Computed values

| Formula | System | Theory | Remark | Result |
|---|---|---|---|---|
| a free-standing (010) film of 6 cation layers cut from monoclinic (P21/c) ZrO2 | 1×2 cell, bare | r2SCAN+rVV10 | not checked against measurements | effective coordination number (ECN) in cation layer 1 from the surface, top and bottom averaged 5.2; effective coordination number (ECN) in cation layer 2 from the surface, top and bottom averaged 6.4; effective coordination number (ECN) in cation layer 3 from the surface, top and bottom averaged 6.5 |
| freestanding (101)-oriented Hf0.5Zr0.5O2 thin film 4 cation layers thick, cut from the ferroelectric orthorhombic Pca2_1 phase | polar axis c, Hf and Zr in alternate planes, bare | r2SCAN+rVV10 | not checked against measurements | effective coordination number (ECN) in cation layer 1, counting from the positively polarised face 5.2; effective coordination number (ECN) in cation layer 2, counting from the positively polarised face 6.6; effective coordination number (ECN) in cation layer 3, counting from the positively polarised face 6.3; effective coordination number (ECN) in cation layer 4, counting from the positively polarised face 4.8 |
| unsupported 2-cation-layer HfO2 (001) slab cleaved from the tetragonal P42/nmc phase | indexed on a 3.6 × 3.6 × 5.2 Å cell, bare, held to its symmetry | r2SCAN+rVV10 | not checked against measurements; keeps its phase only while its symmetry is held | effective coordination number (ECN) in cation layer 1 from the surface, top and bottom averaged 4.3 |